According to r²SCAN+rVV10, rearranged clean β-Ga2O3(010) + 5.1 adsorbed HF per nm² (1.37 nm² cell) (remark: a rebuilt layer, which a real surface needn't reach; from a provisional projection) has a mean ICOHP for F-Ga pairs where the added F binds to 1 Ga of -6.79 eV and a mean ICOBI per F–Ga bond, added F with 1 Ga neighbours of 0.62.